With PET-OMat-S+D3(BJ) (machine-learned potential), we obtain for a GaAuTe$_{3}$(010) slab (space group P$\bar{1}$, triclinic) (19.2 Å slab) a surface energy γ of 0.44 J/m2.

Calculations on the (11-20) surface of Sc4InC2S (space group P-6m2) (5.0 Å film) with vdW-DF3-opt1 (remark: doubtful: it includes the strain energy of another functional's geometry) yield a surface energy γ of 1.81 J/m2.

With HISS, we obtain for a FeMoTi$_{2}$(110) slab (space group P4/mmm, tetragonal) (8.5 Å slab) (remark: doubtful: it includes the strain energy of another functional's geometry) a surface energy γ of 2.89 J/m2.

With HSEsol+SOC, we obtain for a ZnHfMg(100) slab (space group P4/nmm, tetragonal) (6.4 Å slab) (remark: doubtful: it includes the strain energy of another functional's geometry) a surface energy γ of 1.56 J/m2.

With WC, we obtain for a ZnHg$_{3}$MgTe$_{5}$(11$\bar{2}$0) slab (space group R3m, rhombohedral) (6.8 Å slab) (remark: doubtful: it includes the strain energy of another functional's geometry) a surface energy γ of 0.29 J/m2.

Calculations on a Zn$_{2}$MgTe$_{3}$(100) slab (space group I$\bar{4}$m2, tetragonal) (8.7 Å slab) with WC (remark: doubtful: it includes the strain energy of another functional's geometry) yield a surface energy γ of 0.32 J/m2.

With PBEsol, we obtain for a NiCaO$_{3}$(100) slab (space group I4/mcm, tetragonal) (10.1 Å slab) (remark: doubtful: the cell isn't fully relaxed) a surface energy γ of 0.92 J/m2.

With HSE06, we obtain for a NiNbTi(010) slab (space group Ima2, orthorhombic) (6.1 Å slab) (remark: doubtful: it includes the strain energy of another functional's geometry) a surface energy γ of 2.37 J/m2.

Calculations on a Li$_{2}$Rb$_{3}$I$_{5}$(010) slab (space group Immm, orthorhombic) (6.1 Å slab) with r²SCAN yield a surface energy γ of 0.10 J/m2.

Calculations on a CuAg$_{9}$(110) slab (space group C2/m, monoclinic) (11.2 Å slab) with r²SCAN yield a surface energy γ of 1.11 J/m2.

Calculations on an Al$_{3}$Pd$_{4}$Ti(11$\bar{2}$0) slab (space group R$\bar{3}$m, rhombohedral) (4.3 Å slab) with MACE-MPA-0 (machine-learned potential) yield a surface energy γ of 1.27 J/m2.

Calculations on a Rh$_{2}$KP$_{2}$(100) slab (space group I4/mmm, tetragonal) (5.8 Å slab) with PBEsol yield a surface energy γ of 1.21 J/m2.

With PBEsol, we obtain for a SnNiRhLaAs(100) slab (space group P4/nmm, tetragonal) (8.6 Å slab) a surface energy γ of 1.08 J/m2.

Calculations on an Ag$_{4}$AuPd(010) slab (space group C2/m, monoclinic) (4.1 Å slab) with HSE06 (remark: doubtful: it includes the strain energy of another functional's geometry) yield a surface energy γ of 0.99 J/m2.

With MS1, we obtain for a NiZr$_{4}$Ge(100) slab (space group I422, tetragonal) (13.0 Å slab) (remark: doubtful: it includes the strain energy of another functional's geometry) a surface energy γ of 2.09 J/m2.

With HSE06, we obtain for a Zn$_{2}$Pd$_{6}$B(111) slab (space group Fm$\bar{3}$m, cubic) (9.1 Å slab) (remark: doubtful: it includes the strain energy of another functional's geometry) a surface energy γ of 1.29 J/m2.